{"formula": "InGaZnO4 in the amorphous phase", "case": "Ga atom (neighbours O at 1.79, 1.80 and 1.90 Å; H at 1.62 Å; nearest metal Zn at 3.00 Å; 1.62 Å from the defect) at an O vacancy holding two H (charge 0; as two H on metals; the missing O was bonded to 2 Ga and 1 Zn; nearest metals Ga at 1.7 Å, Ga at 1.9 Å, Zn at 2.0 Å, Zn at 3.8 Å and In at 3.9 Å)", "xc": "DFT (r2SCAN)", "remark": "not checked against measurements; a learned potential made the glass; with the core hole its sign may differ", "initial-state chemical shift of the Ga 1s binding energy from its mean in the defect-free film [eV]": 0.35, "initial-state ΔBE(Ga 1s) vs. the same atom without the defect [eV]": 0.43}